First-principles data

formula & space group & case & method & result \\
\hline
SnNbS$_4$ & P2/m, No. 10 & isolated sheet, 2 layers & PBE+D3(BJ) & mean distance to the nearest neighbour 2.476 Å; height between the outermost atoms 8.605 Å; mean spacing of the layers 5.642 Å \\
PtPdGeSi & Pmn21 & (100) surface, 3.6 Å film & PBEsol & mean distance to the nearest neighbour 2.412 Å; distance between the film's outermost nuclei 2.883 Å; shortest distance between two atoms 2.370 Å \\
AlSb (aluminum antimonide) & - & (110) facet, 10.9 Å film & PBEsol & mean distance to the nearest neighbour 2.658 Å; distance between the film's outermost nuclei 9.242 Å; shortest distance between two atoms 2.637 Å \\
NbS2 & P42/mnm & (100) surface, 12.0 Å film & PBEsol & mean distance to the nearest neighbour 2.367 Å; distance between the film's outermost nuclei 11.67 Å; shortest distance between two atoms 2.303 Å \\